BPSG (Si28B6P4O75 model, Si:B:P = 14:3:2), reaction P=O + H2 → P(H)-OH of one molecule with one P=O bond, at one 1.45 Å bond picked as typical, with the attacked P bonded to O at 1.45, O at 1.57, O at 1.57 and O at 1.58 Å, and the double bond's O to 1 P; r2SCAN+rVV10 (remark: not checked against measurements; the glass is a bond-switching model); reactant complex energy with respect to the isolated molecule and the empty glass: -0.11 eV
standard-density a-SiO2 network prepared by the bond-switch technique, reaction Si-O + H2 → Si-H + H-O of one molecule with one Si-O bond, at one 1.6 Å bond picked as typical, with the attacked Si bonded to 4 O, and the leaving O to 2 Si at an angle of 147° to the bond; r2SCAN+rVV10 (remark: not checked against measurements; the glass is a bond-switching model); reactant complex energy with respect to the isolated molecule and the empty glass: -0.11 eV
x = 1.75 composition of a-SiOₓ modeled by Si40O70, reaction Si-O + HBr → Si-Br + H-O of one molecule with one Si-O bond, at one 1.63 Å bond picked as typical, with the attacked Si bonded to 3 O and 1 Si, and the leaving O to 2 Si at an angle of 147° to the bond; rev-vdW-DF2 on r2SCAN+rVV10 geometries (remark: not checked against measurements; the glass is a bond-switching model); reactant complex energy with respect to the isolated molecule and the empty glass: 0.85 eV
Si4O5N2 (amorphous), reaction Si-O + HBr → Si-Br + H-O of one molecule with one Si-O bond, at one 1.61 Å bond picked as typical, with the attacked Si bonded to 3 O and 1 N, and the leaving O to 2 Si at an angle of 149° to the bond; rev-vdW-DF2 on r2SCAN+rVV10 geometries (remark: not checked against measurements; a learned potential made the glass); reactant complex energy with respect to the isolated molecule and the empty glass: 1.49 eV